{"compound": "α-cristobalite SiO₂(101) surface with 4.9 single silanol groups/nm²", "system": "reaction O-GeI3* + H → O-GeI2* + HI (ligand's removal by a hydrogen atom; following O-H* + GeI4 → O-GeI3* + HI; the grafted Ge is bonded to one O of the surface), cell area 1.63 nm²", "method": "HSE06-D3(BJ)//r²SCAN+rVV10 with a ωB97M-V cluster correction", "remark": "not checked against measurements", "net energy change from isolated reactants to isolated products [eV]": -0.62, "energy change on going from infinitely separated reactants to surface-bound products, before any desorb [eV]": -1.03, "gaseous product desorption energy [eV]": 0.41}
{"compound": "zircon-type ZrSiO₄", "system": "interstitial carbon atom (Cᵢ)", "method": "DD-RSH-CAM", "closest carbon–oxygen distance, charge state +4 [Å]": 1.37, "closest carbon–oxygen distance, charge state +2 [Å]": 1.22, "closest carbon–oxygen distance, charge state 0 [Å]": 1.25, "closest carbon–oxygen distance, charge state -1 [Å]": 1.35, "closest carbon–oxygen distance, charge state -2 [Å]": 1.45}
{"compound": "Ge", "system": "substitutional copper dopant (Cu_Ge), at the measured lattice, charge -1, spin 1, about C3v symmetry, nucleus: Ge with 4 Ge at 2.45 Å, 6.2 Å from the atom with the most spin, mean of 3 alike", "method": "HSE06", "remark": "the ground state is unsure; probably depends on the cell's size; sensitive to the k-mesh", "site spin magnetisation (Voronoi-cell integration) [electrons]": 0.019, "atomic s spin population ρ_s (PAW sphere) [electrons]": 0.001, "PAW-sphere p spin population of the atom [electrons]": 0.012}
{"compound": "Si(111), with one H on each top Si atom", "system": "etch step (*Si)2SiI2 → the surface without it + SiI2(g) (SiI2 leaving; once the site has reacted with 1 HI), 1.15 nm² cell", "method": "transition-state theory on RPBE//r²SCAN+rVV10", "remark": "r2SCAN+rVV10 missed its lab check on barriers; the products lie above the transition state; the saddle may be that of another motion", "lg(k/s⁻¹) for surmounting the energy barrier at 25 °C": -15.0, "lg(k/s⁻¹) for surmounting the energy barrier at 250 °C": -2.6, "lg(k/s⁻¹) for surmounting the energy barrier at 600 °C": 4.0}
{"compound": "amorphous In-Zn oxide (In:Zn = 1:2)", "system": "Zn atom (bonded to 5 O; 3.14 Å from the defect) at an O vacancy (charge 0; the missing O was bonded to 2 In and 2 Zn; nearest metals Zn at 1.5 Å, Zn at 1.6 Å, In at 2.3 Å, In at 2.6 Å and Zn at 2.9 Å)", "method": "HSE06 on r²SCAN geometries", "remark": "such values missed their lab check; a learned potential made the glass", "C_Q(⁶⁷Zn) [MHz]": 14.2}
{"compound": "dissociation of adsorbed Si₃H₈ into adsorbed SiH₃SiH₂SiH₂ and H on the Cl-covered, Si-terminated Mo₃Si(110) surface (8.9 Cl nm⁻²)", "system": "supercell area of 1.35 nm²", "method": "harmonic transition-state theory on r²SCAN+rVV10//rev-vdW-DF2", "remark": "the same calculation in rev-vdW-DF2 missed its lab check on clean surfaces' barriers; the surface itself rearranges; the layer rearranges into a higher form than its reference, and a lower one may exist; an adsorbed state may be short-lived; the barrier may be too high, as the path starts above the reactants' lowest state; the saddle has no imaginary mode on a rigid slab; the barrier may be too low, as DFT didn't follow the whole path", "log10 k_b (s⁻¹ per site, unit coverages) at 300 °C": 0.5}
{"compound": "a C dangling bond (backed by three C) with added H near the interface of SiO2 on diamond(111)", "system": "0.9 Å into the diamond from interface 2", "method": "r2SCAN", "remark": "one site in one model; this method missed its lab check", "r(C-H) at charge 0 [Å]": 1.085, "C-H stretch harmonic vibrational frequency in the 0 charge state [cm^-1]": 3150, "anharmonic C–H stretching frequency, charge state 0 [cm^-1]": 3036, "harmonic ν(C-D) at q = 0 [cm^-1]": 2313, "ν_anh(C-D), charge 0 [cm^-1]": 2251}
{"compound": "amorphous In-Ga-Zn-O (In:Ga:Zn = 1:3:6)", "system": "21 Ga atoms, defect-free, melt-quenched sample 5", "method": "r²SCAN with semicore states", "remark": "such values missed their lab check; a learned potential made the glass", "site-averaged absolute value of C_Q for ⁷¹Ga (all Ga sites) [MHz]": 17.3, "mean gallium-71 quadrupolar coupling magnitude C_Q for the 15 atoms with 4 oxygen nearest neighbours [MHz]": 16.2, "mean gallium-71 quadrupolar coupling magnitude C_Q for the 6 atoms with 5 oxygen nearest neighbours [MHz]": 20.1}
{"compound": "gas-phase In(CH₃)Cl₂···Al(CH₃)₃ adduct formed prior to ligand exchange to In(CH₃)₂Cl and Al(CH₃)₂Cl", "system": "total electron spin 0", "method": "ωB97X-D3(BJ)", "r(Al–Cl) for the bond made in the reaction [Å]": 4.21, "MBO of the Al–Cl bond that forms in the reaction": 0.00}
{"compound": "amorphous indium-gallium oxide (3:1 In:Ga)", "system": "O atom (neighbours Ga at 1.88 Å (which has 4 O), Ga at 1.89 Å (4 O), In at 2.23 Å (6 O)), sample 5, generated by quenching, no defect introduced, smeared by 1 eV, energy axis anchored to the peak position measured for ZnO", "method": "r²SCAN with half a core hole", "remark": "such values missed their lab check; a learned potential made the glass", "O K-edge absorption onset at a cross section of 0.25 Mb [eV]": 532.38, "centre of gravity of the oxygen K-edge X-ray absorption spectrum over 528–548 eV [eV]": 538.84, "O K-edge NEXAFS peak position (1st of 2) [eV]": 535.1, "energy of the 2nd of 2 peaks in the O K-edge XANES [eV]": 540.4}
{"compound": "one Br atom on free-standing graphene with a four-atom hole (one C and its three neighbours)", "method": "r²SCAN+rVV10", "remark": "bonds of the sheet break open", "zero-point-energy correction to the through-sheet barrier measured from the adsorption minimum [eV]": 0.02}
{"compound": "amorphous In-Ga-Zn-O (In:Ga:Zn = 2:1:3)", "system": "O atom (neighbours Zn at 2.04 Å (which has 5 O), In at 2.07 Å (4 O), In at 2.12 Å (5 O), Zn at 2.14 Å (5 O); 2.73 Å from the defect) at an O vacancy (charge 0; the missing O was bonded to 2 In and 1 Zn; nearest metals In at 1.7 Å, In at 2.2 Å, Zn at 2.4 Å, In at 3.0 Å and In at 3.1 Å), spectral broadening 1 eV, measured ZnO peak used as the energy calibration standard", "method": "r²SCAN with half a core hole", "remark": "not checked against measurements; a learned potential made the glass", "absolute height of the 1st of 3 peaks in the oxygen K-edge absorption spectrum [Mb]": 0.93, "maximum cross-section σ_max of O K-edge absorption peak 2 of 3 [Mb]": 0.74, "σ_peak (O K-edge XAS, peak 3 of 3) [Mb]": 0.86}
{"compound": "clean (110) surface of InAs", "system": "reaction Ga(C2H5)3(g) → Ga(C2H5)2* + C2H5* (dissociative adsorption; Ga(C2H5)2 goes to the As atom and C2H5 to the In atom) at two bonded surface atoms (bare In and bare As), 1.57 nm² supercell", "method": "ωB97M-V//r²SCAN+rVV10", "remark": "not checked against measurements", "pre-reaction adsorption energy, negative when bound [eV]": -1.36, "E(product) − E(separated reactants) [eV]": -1.48}
{"compound": "bare NiAl(110)", "system": "C atom (in a molecule with no bond to the surface; bonded to H, 2 C and Pt; one of 4 alike) of intact adsorbed Pt(MeCp)Me3, coverage 1.08 per nm²", "method": "PBEsol ΔSCF on r²SCAN+rVV10 geometries", "remark": "not checked against measurements", "core-level C 1s binding-energy shift (relative to C bonded to H, 2 C and Pt in gaseous Pt(MeCp)Me3, a mean over 4 such atoms, after adding the adsorbate-free surface's work function) [eV]": -0.79}
{"compound": "Co", "space_group": "P63/mmc", "system": "free-standing 0.79 nm thick (0001) film, 4 atomic layers, with 9.6 F atoms/nm² adsorbed in an ordered layer on the top face", "method": "r²SCAN on rescaled PBEsol geometries", "remark": "not checked against measurements", "surface binding energy per adsorbed F atom with respect to ½ F₂ (negative if favourable, not ZPE-corrected) [eV]": -3.51}
{"compound": "Au/Cu(111) (single adatom, 3% biaxial tensile strain)", "method": "transition-state theory on RPBE with r²SCAN+rVV10's prefactor", "remark": "not checked against measurements; only a scale, as the barrier is under 3 kT", "surface-diffusion hop rate per path, lowest-barrier direction, 25 °C [s⁻¹]": 7.5e+10, "surface-diffusion hop rate per path, lowest-barrier direction, 100 °C [s⁻¹]": 1.3e+11, "surface-diffusion hop rate per path, lowest-barrier direction, 250 °C [s⁻¹]": 2.5e+11, "surface-diffusion hop rate per path, lowest-barrier direction, 400 °C [s⁻¹]": 3.6e+11}
{"compound": "4H-SiC", "space_group": "P63mc", "system": "interstitial Rh, 4H polytype, charge +3, atom: C with 4 Si at 1.92 to 2.00 Å and 1 Rh at 2.20 Å, 2.2 Å from the defect", "method": "r²SCAN ΔSCF", "remark": "such values missed their lab check", "C 1s binding energy shift with respect to the corresponding site in the pristine bulk [eV]": 2.09, "C 1s XPS chemical shift vs. the mean of all carbon sites in the defect-free crystal [eV]": 2.11, "initial-state component of the carbon 1s XPS chemical shift, referenced to the same crystallographic site in the defect-free host [eV]": 2.44, "final-state term of the C 1s CLS (referenced to the equivalent site in the defect-free bulk) [eV]": -0.35}
{"compound": "monoclinic HfO₂", "system": "lutetium–yttrium defect pair (Lu_Hf–Y_Hf), charge -1, spin 1/2, about C1 symmetry, nucleus: Y with 7 O at 2.17 to 2.34 Å, part of the defect, 2.34 Å from the atom with the most spin", "method": "PBEsol on HSE06 geometries", "remark": "this charge is never the stable one", "site spin magnetisation (Voronoi-cell integration) [electrons]": -0.005}
{"compound": "otherwise bare GaP(110) surface", "system": "reaction SiH3* → SiH2* + H* (decomposition of an adsorbed fragment; the group's H moves to a surface Ga atom that is two bonds from its site, and its Si atom bonds to a surface P atom that is three or more bonds from its site) at two bonded surface atoms (Ga-SiH3 and P-H), cell area 1.25 nm²", "method": "rev-vdW-DF2//r²SCAN+rVV10", "remark": "r2SCAN+rVV10 missed its lab check on barriers", "activation energy E_a [eV]": 0.76, "E_a (reverse) [eV]": 0.83}
{"compound": "amorphous In-Ga-Zn-O (In:Ga:Zn = 4:1:1)", "system": "In atom (bonded to 6 O; 3.97 Å from the defect) at interstitial H (charge +1; as a hydroxyl; nearest metals In at 2.6 Å, In at 2.7 Å, In at 2.7 Å, In at 3.0 Å and In at 3.1 Å)", "method": "HSE06 on r²SCAN geometries", "remark": "such values missed their lab check, which had only other elements; a learned potential made the glass", "C_Q(¹¹⁵In) [MHz]": 241}
{"compound": "polar orthorhombic (Pca21) ZrO2 with Ca on 3.12% of the cation sites and W on 3.12% of the cation sites", "system": "stress-free, one quasi-random Zr30CaWO64 cell", "method": "PBEsol", "remark": "not checked against measurements", "theoretical VBM–CBM gap (counting any defect levels) [eV]": 2.53}
{"compound": "O vacancy near the interface of HfO₂ on SiO₂ on Si(001)", "system": "3.6 Å deep in a-HfO₂, measured from interface 3, the 2nd SiO₂/HfO₂ interface, 3-fold Hf-coordinated site", "method": "r2SCAN", "remark": "one site in one model; not converged with the cell's size; a lower structure may be missing; the same calculation in HSE06 missed its lab check", "U_eff = E(q+1) + E(q−1) − 2E(q) at q = +1 [eV]": 0.02}
{"compound": "α-Al2O3", "space_group": "R-3c", "system": "C on O's site next to C on O's site, charge +1, spin 1/2, about C1 symmetry, nucleus: O with 4 Al at 1.84 to 1.98 Å, 3.74 Å from the atom with the most spin", "method": "r²SCAN on HSE06 geometries", "remark": "in a test radical the isotropic part was over 25% off the all-electron value", "¹⁷O hyperfine coupling (A_xx + A_yy + A_zz)/3 [MHz]": -18.9, "electron–nuclear dipolar coupling constant T for ¹⁷O (A∥ = A_iso + 2T) [MHz]": -3.43}
{"compound": "B diffusion along the Σ17 (530)[001] symmetric tilt grain boundary in bcc Mo", "method": "RPBE", "remark": "the same calculation in r2SCAN missed its lab check", "segregation energy from the Mo lattice interior, most stable bulk site as reference (negative = stable segregation) [eV]": -2.95}
{"compound": "a Ge vacancy near the interface of GeO2 on Ge(001)", "system": "2.1 Å into the Ge from interface 1, at a site bonded to 4 Ge", "method": "HISS", "remark": "one site in one model; one charge is only metastable; the defect moves or rebonds away from this site; includes a wider rearrangement of the stack; not converged with the cell's size; the same calculation in HSE06 missed its lab check", "(-2/-3) charge transition level above the Ge VBM [eV]": 1.98}
{"compound": "TiN", "space_group": "Fm-3m", "system": "Sn migration by the vacancy mechanism, on N's site, paired with a vacancy of N", "method": "optB86b-vdW on r²SCAN geometries", "remark": "the same calculation in r2SCAN missed its lab check", "diffusion activation energy at constant vacancy concentration [eV]": 2.83}
{"compound": "β-Si₃N₄", "space_group": "P6₃/m, hexagonal", "system": "vacancy–hydrogen defect pair (V_N–Hᵢ), 3-fold Si-coordinated N site, mean distance 1.74 Å, total magnetic moment 1 μB for q = -1 and 0 μB for q = -2, metastable configuration for q = -2", "method": "DD-r²SCAN", "remark": "one charge is never the lowest (negative U); such values missed their lab check", "energy released on relaxing charge state -1 from the equilibrium geometry of charge state -2 to its own [eV]": 1.12, "S_HR in charge state -1, from the geometry of charge state -2": 19, "effective phonon energy ħΩ in charge state -1, along the -1/-2 configuration coordinate [meV]": 52, "energy released on relaxing charge state -2 from the equilibrium geometry of charge state -1 to its own [eV]": 1.17, "S_HR in charge state -2, from the geometry of charge state -1": 19, "effective phonon energy ħΩ in charge state -2, along the -1/-2 configuration coordinate [meV]": 56}
{"compound": "first intermediate of aqueous Si-N bond scission by acid hydrolysis with H₃O⁺ in Si(NH₂)₂(OH)-NHSiH₃, a cluster representing silicon nitride", "system": "1 further explicit water, etchant at 1 mol/L, associative path; at this point: adduct", "method": "B3LYP-D4/C-PCM", "d(Si–N) for the bond to the leaving group [Å]": 1.728}
{"compound": "wurtzite ZnO", "space_group": "P63mc", "system": "interstitial H, charge +1", "method": "HSE06 (partly with r²SCAN force constants) + T-matrix", "remark": "not checked against measurements; the defect's scattering is probably a little low; a charged defect's resonance can depend on the cell's size; rough, as an atom is too loosely held to be harmonic", "lowest phonon scattering resonance frequency (sharp or broad) from phase-shift analysis [THz]": 1.8}
{"compound": "GaN(101̄0) with all Ga on-top sites singly occupied by NH₂ and all N on-top sites by H", "system": "band of the wag of NH2 bonded to Ga and Hf (one mode per cell) at the reacting site after the step N-H* + HfCl4 → N-HfCl3* + HCl, 1.0 nm² surface cell", "method": "PBEsol", "remark": "the product may have lower forms", "harmonic wavenumber [cm^-1]": 870}
{"compound": "Ni(CH2CHCH2)Cp adsorbed on Si-terminated NiSi2(111) precovered with 7.8 Cl per nm²", "system": "1.15 nm² cell", "method": "r²SCAN+rVV10//rev-vdW-DF2", "remark": "a rough estimate, and no saddle; the path's top lies elsewhere", "E_barrier for adlayer penetration, from the gas phase [eV]": 1.54}
{"compound": "SiO₂ on (111) silicon", "system": "interstitial H (charge -1; 8.5 Å into the Si from the interface; nearest its centre are H at 0.0 Å, Si at 1.7 Å and Si at 2.4 Å) in a stack", "method": "PBEsol on HSE06 geometries", "remark": "atoms' shifts narrowly missed their lab check; one small model of the interface", "defect-induced initial-state ΔE_B(Si 2p) for one atom at a distance of 4.2 Å from the defect center [eV]": -0.58, "defect-induced ΔE_B(Si 2p) (initial state, averaged over 5 atoms 4.4 Å from the defect center) [eV]": -0.28}